Computed values

| Formula | Symmetry | System | Theory | Result |
|---|---|---|---|---|
| ordered SnSi₁.₅Ge₁.₅C | R3m | (112̄0) surface plane, d_slab = 5.6 Å | r2SCAN | mean nearest-neighbor separation 2.141 angstrom; film thickness (nucleus to nucleus) 4.951 angstrom; shortest interatomic distance d_min 1.577 angstrom |
| ordered Cd₀.₂₅Mg₀.₇₅O | Cm | (010) surface plane, d_slab = 5.1 Å | PBE | mean nearest-neighbor separation 1.962 angstrom; film thickness (nucleus to nucleus) 3.624 angstrom; shortest interatomic distance d_min 1.904 angstrom |
| ordered Sn₀.₅Ge₀.₅SSe | Pm | free-standing 2D crystal, 3-layer stack | PBE+D3(BJ) | mean nearest-neighbor separation 2.526 angstrom; geometric thickness (center to center of the outermost atoms) 14.77 angstrom; average spacing between neighboring layers 5.870 angstrom |
| Au | - | (111) slab, ~7 Å thick, outermost Au replaced by Ag | PBEsol | mean nearest-neighbor separation 2.866 angstrom; geometric thickness (center to center of the outermost atoms) 4.662 angstrom; substituent–host NN distance in the slab 2.866 angstrom |
| bulk Janus 3R-MoSSe | - | free-standing 2D crystal, 4-layer stack | PBE+D3(BJ) | mean nearest-neighbor separation 2.446 angstrom; geometric thickness (center to center of the outermost atoms) 21.87 angstrom; average spacing between neighboring layers 6.209 angstrom |
| Sc₄YN₅ | C2/m | (100) surface plane, d_slab = 4.7 Å | r2SCAN | mean nearest-neighbor separation 2.023 angstrom; film thickness (nucleus to nucleus) 3.231 angstrom; shortest interatomic distance d_min 1.984 angstrom |
| TaNbCN | Cm | (010) surface plane, d_slab = 9.0 Å | PBE | mean nearest-neighbor separation 2.148 angstrom; film thickness (nucleus to nucleus) 7.325 angstrom; shortest interatomic distance d_min 2.014 angstrom |
| AlCu | R3̄m | (112̄0) surface plane, d_slab = 5.6 Å | PBE | mean nearest-neighbor separation 2.499 angstrom; film thickness (nucleus to nucleus) 4.013 angstrom; shortest interatomic distance d_min 2.468 angstrom |
| ZrOS | P3m1 | sheet, 1 layer | rev-vdW-DF2 | mean nearest-neighbor separation 2.280 angstrom; geometric thickness (center to center of the outermost atoms) 2.433 angstrom; a-axis length 3.429 angstrom |
| W | - | (110) slab, ~13 Å thick, outermost W replaced by Ru | PBEsol | mean nearest-neighbor separation 2.611 angstrom; geometric thickness (center to center of the outermost atoms) 10.74 angstrom; substituent–host NN distance in the slab 2.552 angstrom |
| Ga₂AlSb₃ | I4̄m2 | (100) surface plane, d_slab = 4.4 Å | r2SCAN | mean nearest-neighbor separation 2.609 angstrom; film thickness (nucleus to nucleus) 2.806 angstrom; shortest interatomic distance d_min 2.602 angstrom |
| L12 Fe₃Ni | - | (111) surface plane, d_slab = 8.1 Å | PBEsol | mean nearest-neighbor separation 2.455 angstrom; film thickness (nucleus to nucleus) 6.143 angstrom; shortest interatomic distance d_min 2.448 angstrom |
| alpha-Bi₂Pd | - | (010) surface plane, d_slab = 6.5 Å | PBE | mean nearest-neighbor separation 2.825 angstrom; film thickness (nucleus to nucleus) 5.372 angstrom; shortest interatomic distance d_min 2.810 angstrom |
| rock-salt NaF | - | (001) surface plane, d_slab = 7.0 Å | PBE | mean nearest-neighbor separation 2.340 angstrom; film thickness (nucleus to nucleus) 4.713 angstrom; shortest interatomic distance d_min 2.332 angstrom |
| PtAl | P4/mmm | (110) surface plane, d_slab = 4.5 Å | PBEsol | mean nearest-neighbor separation 2.589 angstrom; film thickness (nucleus to nucleus) 2.192 angstrom; shortest interatomic distance d_min 2.589 angstrom |
| PtNiSi₂ | - | (110) slab, ~9 Å thick, outermost Ni replaced by Ru | PBEsol | mean nearest-neighbor separation 2.355 angstrom; geometric thickness (center to center of the outermost atoms) 7.261 angstrom; substituent–host NN distance in the slab 2.340 angstrom |
| wurtzite CuCl | P6₃mc | (101̄0) surface plane, d_slab = 13.3 Å | PBE | mean nearest-neighbor separation 2.285 angstrom; film thickness (nucleus to nucleus) 11.26 angstrom; shortest interatomic distance d_min 2.260 angstrom |
| Ga₂CO | P3m1 | (112̄0) surface plane, d_slab = 10.0 Å | PBE | mean nearest-neighbor separation 1.946 angstrom; film thickness (nucleus to nucleus) 8.711 angstrom; shortest interatomic distance d_min 1.905 angstrom |
| InAl2GaSe6 | Cm | sheet, 2 layers | PBE+D3(BJ) | mean nearest-neighbor separation 2.440 angstrom; geometric thickness (center to center of the outermost atoms) 14.88 angstrom; average spacing between neighboring layers 8.683 angstrom |
| L10 FePd | - | (110) surface plane, d_slab = 15.3 Å | PBE | mean nearest-neighbor separation 2.638 angstrom; film thickness (nucleus to nucleus) 13.45 angstrom; shortest interatomic distance d_min 2.565 angstrom |
| ZrTiN | Pmn2₁ | (100) surface plane, d_slab = 7.9 Å | PBE | mean nearest-neighbor separation 2.068 angstrom; film thickness (nucleus to nucleus) 6.331 angstrom; shortest interatomic distance d_min 1.947 angstrom |
| NaSn₂ | Fmmm | (100) surface plane, d_slab = 11.6 Å | PBEsol | mean nearest-neighbor separation 3.099 angstrom; film thickness (nucleus to nucleus) 9.500 angstrom; shortest interatomic distance d_min 2.956 angstrom |
| FeCoB | Ima2 | (010) surface plane, d_slab = 10.0 Å | PBEsol | mean nearest-neighbor separation 2.039 angstrom; film thickness (nucleus to nucleus) 9.011 angstrom; shortest interatomic distance d_min 1.842 angstrom |
| Pt2GaSb | Pmn21 | (100) surface, 3.8 Å film | PBEsol | mean nearest-neighbor separation 2.548 angstrom; film thickness (nucleus to nucleus) 3.035 angstrom; shortest interatomic distance d_min 2.517 angstrom |
| ZrGa3 | I4/mmm | (100) surface, 7.7 Å film | PBEsol | mean nearest-neighbor separation 2.732 angstrom; film thickness (nucleus to nucleus) 6.050 angstrom; shortest interatomic distance d_min 2.708 angstrom |
| CoMnP₂ | - | (010) slab, slab thickness of about 10 Å, indexed in the ordered cell, P atoms nearest the surface replaced with Sb | PBEsol | mean nearest-neighbor separation 2.291 angstrom; geometric thickness (center to center of the outermost atoms) 10.85 angstrom; substituent–host NN distance in the slab 2.592 angstrom |
| TiNbMo₂ | Imm2 | (010) surface plane, d_slab = 6.7 Å | PBE | mean nearest-neighbor separation 2.661 angstrom; film thickness (nucleus to nucleus) 4.393 angstrom; shortest interatomic distance d_min 2.596 angstrom |
| Ta₂NbN₃ | Amm2 | (010) surface plane, d_slab = 5.9 Å | PBEsol | mean nearest-neighbor separation 2.103 angstrom; film thickness (nucleus to nucleus) 4.233 angstrom; shortest interatomic distance d_min 2.035 angstrom |
| GaBSb₂ | R3m | (112̄0) surface plane, d_slab = 8.0 Å | PBEsol | mean nearest-neighbor separation 2.352 angstrom; film thickness (nucleus to nucleus) 7.201 angstrom; shortest interatomic distance d_min 2.244 angstrom |
| ordered W₀.₅Mo₀.₅Se₂ | Pm | free-standing 2D crystal, 2-layer stack | PBE+D3(BJ) | mean nearest-neighbor separation 2.533 angstrom; geometric thickness (center to center of the outermost atoms) 9.745 angstrom; average spacing between neighboring layers 6.383 angstrom |
| ordered Zr₀.₅Ti₀.₅Si | Pmn2₁ | (100) surface plane, d_slab = 7.5 Å | PBE | mean nearest-neighbor separation 2.505 angstrom; film thickness (nucleus to nucleus) 5.751 angstrom; shortest interatomic distance d_min 2.385 angstrom |
| VWCN | R3m | (11-20) surface, 9.1 Å film | PBE | mean nearest-neighbor separation 1.988 angstrom; film thickness (nucleus to nucleus) 7.691 angstrom; shortest interatomic distance d_min 1.920 angstrom |